DFT-r2SCAN run on intermetallic Sc₂Ga₃ (Cmcm, No. 63) finished: states at the Fermi level = 0.45 per eV per atom
DFT-r2SCAN run on Y6C2OS3 (C2/m) finished: elastic constant (C11) = 211 GPa, elastic constant (C12) = 62.8 GPa, elastic constant (C13) = 67.5 GPa, elastic constant (C22) = 212 GPa, elastic constant (C23) = 67.7 GPa, elastic constant (C33) = 205 GPa
r2SCAN+rVV10 run on scandium zirconium antimonide ScZrSb₂ (R3̄m, No. 166) finished: nearest neighbours (Sc–Sb) = 2.91 Å, nearest neighbours (Zr–Sb) = 2.93 Å
r2SCAN with spin–orbit coupling run on Bi₃AgO₄Cl₂ (Amm2, No. 38) finished: valence spin splitting = 75 meV, valence spin splitting coefficient α = 0.30 eV Å, conduction spin splitting = 190 meV, conduction spin splitting coefficient α = 1.3 eV Å
DFT-r2SCAN run on intermetallic HfPt₉In₂ (P4/mmm, No. 123) finished: mean Bader charge (Hf) = 2.01 e, mean Bader charge (Pt) = -0.47 e, mean Bader charge (In) = 1.12 e
r2SCAN+rVV10 run on strontium gallium arsenide Sr₅Ga₂As₆ (Pbam, No. 55) finished: band centre from the valence band top (filled shells, As 4p) = -2.19 eV
DFT-r2SCAN run on ZrPdPtZn (I-4m2) (remark: metallic, and in good metals electrons carry most of the heat) finished: electronic thermal conductivity by Wiedemann Franz at 300 K = 17 W/(m K), bulk over shear modulus = 3.52, longitudinal sound speed = 4.51 km/s, transverse sound speed = 2.05 km/s, mean sound speed = 2.31 km/s, Debye temperature = 272 K, minimum lattice thermal conductivity = 0.75 W/(m K)
r2SCAN+rVV10 shifted to the HSE06 gap run on TlRb₂Ge₂Cl₇ (C2/m, No. 12) finished: refractive index at 589 nm (perpendicular to the ab plane) = 2.13, refractive index at 589 nm (along a) = 2.37, refractive index at 589 nm (along b) = 2.42
DFT-r2SCAN run on intermetallic La₄YMg₅ (P4/mmm, No. 123) finished: states at the Fermi level per eV per atom of its element (La 5d) = 1.58, states at the Fermi level per eV per atom of its element (La 4f) = 0.11, states at the Fermi level per eV per atom of its element (Y 4d) = 1.52
DFT-HSE06 run on Na2UTiO6 (R3) finished: calculated least direct gap = 4.09 eV, calculated band gap with spin-orbit coupling = 3.62 eV, calculated least direct gap with spin-orbit coupling = 3.66 eV
DFT-r2SCAN run on ScNi12 (I4/mmm) finished: mean Bader charge (Sc) = 1.71 e, mean Bader charge (Ni) = -0.14 e
r2SCAN+rVV10 run on cesium rubidium vanadium sulfide CsRbVS₃ (C2/m, No. 12) finished: formation energy = -1.42 eV/atom